compound & symmetry & system & theory & remark & result \\
\hline
magnesium oxide & Fm-3m, no. 225 & Re substitutional on Mg (Re_Mg), N↑ − N↓ equivalent to 1 μB at q = 0 and 0 μB at q = -1 & r²SCAN & such values missed their lab check & relaxation energy (charge 0, from the geometry of charge -1) 1.13 eV; Huang Rhys factor (charge 0, from the geometry of charge -1) 15; effective phonon energy (charge 0, along the 0/-1 configuration coordinate) 72 meV; relaxation energy (charge -1, from the geometry of charge 0) 1.17 eV; Huang Rhys factor (charge -1, from the geometry of charge 0) 15; effective phonon energy (charge -1, along the 0/-1 configuration coordinate) 71 meV \\
rhombohedral lanthanum aluminate & - & Sn substitutional on Al (Sn_Al), N↑ − N↓ equivalent to 1 μB at q = 0 and 0 μB at q = -1 & HISS & one charge is never the lowest (negative U); from an extrapolated curve; such values missed their lab check & relaxation energy (charge -1, from the geometry of charge 0) 1.49 eV; Huang Rhys factor (charge -1, from the geometry of charge 0) 37 \\
cubic gallium arsenide & - & As self-interstitial (As_i), total spin moment of 0 μB in the +1 charge state and 1 μB in the 0 charge state, with a metastable structure in the +1 charge state & DD-r²SCAN & such values missed their lab check & relaxation energy (charge +1, from the geometry of charge 0) 0.18 eV; Huang Rhys factor (charge +1, from the geometry of charge 0) 18; effective phonon energy (charge +1, along the +1/0 configuration coordinate) 10 meV; relaxation energy (charge 0, from the geometry of charge +1) 0.17 eV; Huang Rhys factor (charge 0, from the geometry of charge +1) 16; effective phonon energy (charge 0, along the +1/0 configuration coordinate) 10 meV \\
monoclinic zirconia & - & As substitutional on O (As_O), O site type: 4 × Zr at mean 2.21 Å, spin polarization 0 μB at q = +3 and 1 μB at q = +2, metastable minimum used for q = +2 & r²SCAN & it has rearranged away from the named sites; one charge is never the lowest (negative U); such values missed their lab check & relaxation energy (charge +3, from the geometry of charge +2) 0.79 eV; Huang Rhys factor (charge +3, from the geometry of charge +2) 16; effective phonon energy (charge +3, along the +3/+2 configuration coordinate) 40 meV; effective phonon energy (charge +2, along the +3/+2 configuration coordinate) 34 meV \\
tetragonal strontium titanate & I4/mcm, no. 140 & Au substitutional on Ti (Au_Ti), N↑ − N↓ equivalent to 0 μB at q = -1 and 1 μB at q = -2 & HSE06 & one charge is never the lowest (negative U); depends on the cell's size; may include a distortion of the host itself; such values missed their lab check & relaxation energy (charge -1, from the geometry of charge -2) 1.24 eV; Huang Rhys factor (charge -1, from the geometry of charge -2) 23; effective phonon energy (charge -1, along the -1/-2 configuration coordinate) 48 meV; relaxation energy (charge -2, from the geometry of charge -1) 1.27 eV; Huang Rhys factor (charge -2, from the geometry of charge -1) 24; effective phonon energy (charge -2, along the -1/-2 configuration coordinate) 47 meV \\
wurtzite aluminum nitride & - & Al self-interstitial (Al_i), N↑ − N↓ equivalent to 0 μB at q = +1 and 1 μB at q = 0 & r²SCAN & from an extrapolated curve; such values missed their lab check & relaxation energy (charge 0, from the geometry of charge +1) 0.92 eV; Huang Rhys factor (charge 0, from the geometry of charge +1) 21 \\
cubic zinc sulfide & - & H in an interstitial position (H_i), N↑ − N↓ equivalent to 0 μB at q = +1 and 1 μB at q = 0 & HSE06 & a lower electronic state was found; one charge is never the lowest (negative U); such values missed their lab check & relaxation energy (charge +1, from the geometry of charge 0) 3.12 eV \\
m-hafnium oxide & - & W in an interstitial position (W_i), N↑ − N↓ equivalent to 0 μB at q = 0 and 1 μB at q = -1 & r²SCAN & the spin is unsure; a lower electronic state was found; from an extrapolated curve; such values missed their lab check & relaxation energy (charge -1, from the geometry of charge 0) 1.46 eV; Huang Rhys factor (charge -1, from the geometry of charge 0) 61 \\
A-lanthanum oxide & - & vanadium substitutional on La, N↑ − N↓ equivalent to 1 μB at q = +3 and 0 μB at q = +2 & HSE06 & from an extrapolated curve; such values missed their lab check & relaxation energy (charge +3, from the geometry of charge +2) 1.01 eV; Huang Rhys factor (charge +3, from the geometry of charge +2) 37 \\
3C-silicon carbide & - & Mn substitutional on Si (Mn_Si), N↑ − N↓ equivalent to 3 μB at q = 0 and 4 μB at q = -1 & HISS & such values missed their lab check & relaxation energy (charge 0, from the geometry of charge -1) 0.33 eV; Huang Rhys factor (charge 0, from the geometry of charge -1) 5.2; effective phonon energy (charge 0, along the 0/-1 configuration coordinate) 55 meV; relaxation energy (charge -1, from the geometry of charge 0) 0.35 eV; Huang Rhys factor (charge -1, from the geometry of charge 0) 5.5; effective phonon energy (charge -1, along the 0/-1 configuration coordinate) 57 meV \\
ordered Hf0.5Zr0.5O2 & Pc, no. 7 & N in an interstitial position (N_i), total spin moment of 0 μB in the +3 charge state and 1 μB in the +2 charge state, with a metastable structure in the +3 charge state & HSE06 & such values missed their lab check & relaxation energy (charge +3, from the geometry of charge +2) 1.46 eV; Huang Rhys factor (charge +3, from the geometry of charge +2) 37; effective phonon energy (charge +3, along the +3/+2 configuration coordinate) 35 meV; relaxation energy (charge +2, from the geometry of charge +3) 1.42 eV; Huang Rhys factor (charge +2, from the geometry of charge +3) 32; effective phonon energy (charge +2, along the +3/+2 configuration coordinate) 40 meV \\
cubic diamond (carbon) & - & Ti substitutional (Ti_C), N↑ − N↓ equivalent to 0 μB at q = 0 and 1 μB at q = -1 & HSE06 & such values missed their lab check & relaxation energy (charge 0, from the geometry of charge -1) 0.11 eV; Huang Rhys factor (charge 0, from the geometry of charge -1) 3.0; effective phonon energy (charge 0, along the 0/-1 configuration coordinate) 36 meV; relaxation energy (charge -1, from the geometry of charge 0) 0.76 eV; Huang Rhys factor (charge -1, from the geometry of charge 0) 24; effective phonon energy (charge -1, along the 0/-1 configuration coordinate) 32 meV \\
bixbyite In2O3 & Ia-3 & Ru on In's site, on the In site with 6 O neighbours at a mean 2.18 Å, net spin 2 μB at charge +1 and 1 μB at charge 0 & DD-r²SCAN & such values missed their lab check & relaxation energy (charge +1, from the geometry of charge 0) 0.77 eV; Huang Rhys factor (charge +1, from the geometry of charge 0) 14; effective phonon energy (charge +1, along the +1/0 configuration coordinate) 50 meV; relaxation energy (charge 0, from the geometry of charge +1) 0.78 eV; Huang Rhys factor (charge 0, from the geometry of charge +1) 15; effective phonon energy (charge 0, along the +1/0 configuration coordinate) 48 meV \\
low quartz (silica) & - & Hf substitutional on Si neighboring F in an interstitial position (Hf_Si–F_i), total spin moment of 0 μB in the +1 charge state and 1 μB in the 0 charge state, with a metastable structure in the +1 charge state & r²SCAN & the same atoms are lower as another defect; one charge would lose its carrier to a band; from an extrapolated curve; such values missed their lab check & relaxation energy (charge +1, from the geometry of charge 0) 0.90 eV \\
diamond-cubic Ge & Fd-3m & In on Ge's site next to a vacancy of Ge, net spin 0 μB at charge -1 and 1 μB at charge -2 & DD-r²SCAN & it has rearranged away from the named sites; the spin is unsure; depends on the cell's size; such values missed their lab check & relaxation energy (charge -1, from the geometry of charge -2) 0.01 eV; Huang Rhys factor (charge -1, from the geometry of charge -2) 0.80; effective phonon energy (charge -1, along the -1/-2 configuration coordinate) 18 meV; relaxation energy (charge -2, from the geometry of charge -1) 0.02 eV; Huang Rhys factor (charge -2, from the geometry of charge -1) 0.86; effective phonon energy (charge -2, along the -1/-2 configuration coordinate) 18 meV \\
IGZO & P2/m, no. 10 & F substitutional on O neighboring a W substitutional on In (F_O–W_In), ordered cation arrangement, In site coordinated by 6 O (mean bond 2.19 Å), O site coordinated by 1 Ga + 3 In (mean bond 2.15 Å), magnetization 1 μB in the +3 charge state and 2 μB in the +2 charge state & HISS & the pair isn't bound at some charges; such values missed their lab check & relaxation energy (charge +3, from the geometry of charge +2) 1.17 eV; Huang Rhys factor (charge +3, from the geometry of charge +2) 43; effective phonon energy (charge +3, along the +3/+2 configuration coordinate) 23 meV; relaxation energy (charge +2, from the geometry of charge +3) 1.26 eV; Huang Rhys factor (charge +2, from the geometry of charge +3) 46; effective phonon energy (charge +2, along the +3/+2 configuration coordinate) 24 meV \\
α-gallium nitride & - & Mn substitutional on Ga neighboring H in an interstitial position (Mn_Ga–H_i), N↑ − N↓ equivalent to 4 μB at q = +1 and 5 μB at q = 0 & HISS & such values missed their lab check & relaxation energy (charge +1, from the geometry of charge 0) 0.74 eV; Huang Rhys factor (charge +1, from the geometry of charge 0) 15; effective phonon energy (charge +1, along the +1/0 configuration coordinate) 44 meV; relaxation energy (charge 0, from the geometry of charge +1) 0.85 eV; Huang Rhys factor (charge 0, from the geometry of charge +1) 18; effective phonon energy (charge 0, along the +1/0 configuration coordinate) 44 meV \\
rutile titanium dioxide & - & Ru substitutional on Ti (Ru_Ti), N↑ − N↓ equivalent to 1 μB at q = +3 and 2 μB at q = +2 & r²SCAN & depends on the cell's size; from an extrapolated curve; such values missed their lab check & relaxation energy (charge +3, from the geometry of charge +2) 0.52 eV; Huang Rhys factor (charge +3, from the geometry of charge +2) 14 \\
zinc-blende gallium phosphide & F-43m, no. 216 & Ir substitutional on Ga (Ir_Ga), N↑ − N↓ equivalent to 1 μB at q = +1 and 0 μB at q = 0 & r²SCAN & the spin is unsure; such values missed their lab check & relaxation energy (charge +1, from the geometry of charge 0) 0.22 eV; Huang Rhys factor (charge +1, from the geometry of charge 0) 20; effective phonon energy (charge +1, along the +1/0 configuration coordinate) 10 meV; relaxation energy (charge 0, from the geometry of charge +1) 0.22 eV; Huang Rhys factor (charge 0, from the geometry of charge +1) 15; effective phonon energy (charge 0, along the +1/0 configuration coordinate) 13 meV \\
cubic yttrium oxide & - & vanadium substitutional on Y, Y site, CN = 6 (O), d_avg = 2.28 Å, M = 0 μB (q = +2), 1 μB (q = +1) & DD-r²SCAN & such values missed their lab check & relaxation energy (charge +2, from the geometry of charge +1) 1.35 eV; Huang Rhys factor (charge +2, from the geometry of charge +1) 35; effective phonon energy (charge +2, along the +2/+1 configuration coordinate) 35 meV; relaxation energy (charge +1, from the geometry of charge +2) 1.52 eV; Huang Rhys factor (charge +1, from the geometry of charge +2) 48; effective phonon energy (charge +1, along the +2/+1 configuration coordinate) 28 meV \\
zircon-type hafnium silicate & - & Sn substitutional on Hf (Sn_Hf), N↑ − N↓ equivalent to 0 μB at q = 0 and 1 μB at q = -1 & HSE06 & one charge is never the lowest (negative U); such values missed their lab check & relaxation energy (charge 0, from the geometry of charge -1) 1.40 eV; Huang Rhys factor (charge 0, from the geometry of charge -1) 25; effective phonon energy (charge 0, along the 0/-1 configuration coordinate) 50 meV; relaxation energy (charge -1, from the geometry of charge 0) 1.42 eV; Huang Rhys factor (charge -1, from the geometry of charge 0) 27; effective phonon energy (charge -1, along the 0/-1 configuration coordinate) 47 meV \\
monoclinic gallium oxide & - & N substitutional on O neighboring a Ga monovacancy (N_O–V_Ga), CN(Ga site) = 4 O at 1.84 Å on average, CN(O site) = 3 Ga at 1.87 Å on average, total moment 1 μ_B in the -1 charge state and 0 μ_B in the -2 charge state, using the metastable structure of the -2 charge state & HISS & one charge is never the lowest (negative U); such values missed their lab check & relaxation energy (charge -1, from the geometry of charge -2) 1.98 eV; Huang Rhys factor (charge -1, from the geometry of charge -2) 71; effective phonon energy (charge -1, along the -1/-2 configuration coordinate) 25 meV; relaxation energy (charge -2, from the geometry of charge -1) 1.70 eV; Huang Rhys factor (charge -2, from the geometry of charge -1) 51; effective phonon energy (charge -2, along the -1/-2 configuration coordinate) 30 meV \\
α-calcium fluoride & - & O substitutional on F (O_F), N↑ − N↓ equivalent to 1 μB at q = +2 and 0 μB at q = +1 & HSE06 & from an extrapolated curve; such values missed their lab check & relaxation energy (charge +2, from the geometry of charge +1) 1.92 eV; Huang Rhys factor (charge +2, from the geometry of charge +1) 55 \\
rutile GeO2 & P42/mnm & Mo on Ge's site, net spin 1 μB at charge +1 and 2 μB at charge 0 & HSE06 & such values missed their lab check & relaxation energy (charge +1, from the geometry of charge 0) 0.85 eV; Huang Rhys factor (charge +1, from the geometry of charge 0) 10; effective phonon energy (charge +1, along the +1/0 configuration coordinate) 79 meV; relaxation energy (charge 0, from the geometry of charge +1) 0.85 eV; Huang Rhys factor (charge 0, from the geometry of charge +1) 10; effective phonon energy (charge 0, along the +1/0 configuration coordinate) 78 meV \\